Simulation summary

rev-vdW-DF2 predicts that ordered GeS₀.₂₅Se₀.₅Te₀.₂₅ (Pm, No. 6) (ε_[001] = +3%, uniaxial) has an energy relative to the unstrained cell of 2.245 meV/atom and a uniaxial stress, positive in tension of 0.989 GPa.
DFT-PBEsol predicts that AgIn (P-6m2, No. 187) (ε_biax = +2% in the (11-20) plane) has a density of states within about 0.2 eV of the Fermi level of 0.276 states/eV per atom, a mean Fermi velocity of 11.82 10⁵ m/s and a mean in-plane stress, positive in tension of 0.569 GPa.
HSE06@PBE predicts that SiGe5N8 (Pm) (+1.5% uniaxial strain along [001]) has a calculated smallest direct gap of 3.918 eV.
PET-OMat-S+D3(BJ) (machine-learned potential) predicts that Pb₂AlTaO₆ (P4/mmm, No. 123) has a volume of 12.3 Å³/atom.
DFT-PBE predicts that TiSnO₄ (Pnc2, No. 30) has an electron effective mass of 1.11 m_e.
DFT-PBE predicts that ordered In₀.₇₅Ga₀.₂₅N (P6₃mc, No. 186) has a volume of 14.8 Å³/atom.
PBE0 predicts that HfSi2O6 (C222) (-2.4% biaxial strain in the (100) plane) has a calculated band gap of 7.34 eV.
DFT-r2SCAN predicts that Li7NbO6 (R3) (+1% biaxial strain in the (0001) plane) has a calculated smallest direct gap of 4.468 eV.